Formula	Case	Functional	Remark	Hf 4f7/2 BE (vs. E_vac of the adsorbate-free surface, one-point calibration to experiment) [eV]
pristine monoclinic HfO2(001)	surface Hf atom (bonded to 6 O, and to F of the adsorbate; 1.1 Å below the adsorbate-free surface's top heavy atom) beside intact adsorbed SiF4, adsorbed at an areal density of 0.95/nm²	HSE06 ΔSCF on r²SCAN+rVV10 geometries	its lab check passed, but had no case like this; the surface is metastable, as it has a lower form; its calibration, in a metal, may not carry over; at best metastable, as a reacted form is lower; a bond of the surface opens; less sure for a transition metal in a compound	22.39